Computed values

Compound; Space group; Case; Theory; Electron work function [eV]
SrZn2Ag (110); P4/mmm, tetragonal; 12.1 Å film; RPBE; 2.8
FeB-type MnB; Pnma; (001) surface, 8.1 Å film; DFT-PBE; 4.8